Calculated properties

1. wurtzite zinc monoxide (P6_3mc), N interstitial (N_i), charge 0, spin 1/2, about Cs symmetry, nucleus: Zn with 4 O at 1.93 to 1.97 Å, 2.69 Å from the atom with the most spin, mean of 2 alike: DD-PBE0 on HSE06 geometries (remark: the isotropic part lacks core polarization) a_iso(⁶⁷Zn) 11.7 MHz, ⁶⁷Zn dipolar hyperfine coupling T (A∥ = a_iso + 2T) 2.17 MHz